DFT results

Within rev-vdW-DF2, gaseous Zr(thd)3(NO3) (from the crystal with space group P-1, 2 formula units per primitive cell, hypothetical packing copied from the Hf analogue, an ordered model of a disordered crystal) is found to have a dipole moment of 5.11 D and an average Zr–O bond length of 2.202 Å.